When bromine chloride [P1, #1] is calculated with r2SCAN+rVV10, the volume is 31 A^3/atom.